DFT results

| Formula | Case | Functional | Remark | Result |
|---|---|---|---|---|
| O vacancy near the amorphous La2O3/amorphous HfO2 interface | a-HfO2 side, 1.2 Å from interface 2, local coordination 3 Hf + 1 La | DFT-r2SCAN | one site in one model; a metastable level in HSE06; the glass itself may hold the carrier; the same calculation in HSE06 missed its lab check | transition level above valence band of amorphous La2O3 (+1/0) 3.21 eV |
| V_O + H near the interface of a-La2O3 on a-SiO2 | 0.5 Å from interface 1 on the amorphous La2O3 side | TASK | one site in one model; the glass itself may hold the carrier; the passivant doesn't stay bonded at the defect; a nearby site is lower; a lower state of another sort isn't counted; includes a wider rearrangement of the stack; an unsure charge correction; the same calculation in HSE06 missed its lab check | transition level above valence band of amorphous La2O3 (+3/+1) 0.97 eV |